formula	space group	functional	formation energy [eV per atom]
Na2NbO3F	I4mm	RPA@r2SCAN	-2.68